Computed values

Fe2Pt3Au (P4/mmm) was studied in DFT (r2SCAN) (remark: metallic, and in good metals electrons carry most of the heat), where its K/G equals 3.73, its compressional wave velocity equals 4.07 km/s, its shear-wave speed cs equals 1.81 km/s, its Debye sound velocity vD equals 2.04 km/s, its Debye temperature equals 248 K and its minimal lattice thermal conductivity (k_min) equals 0.71 W m⁻¹ K⁻¹.
Within DFT (r2SCAN), TiPd9Al2 (P4/mmm) (remark: metallic, and in good metals electrons carry most of the heat) is found to have a K/G of 2.79, a compressional wave velocity of 5.22 km/s, a shear-wave speed cs of 2.57 km/s, a Debye sound velocity vD of 2.89 km/s, a Debye temperature of 352 K and a minimal lattice thermal conductivity (k_min) of 0.97 W m⁻¹ K⁻¹.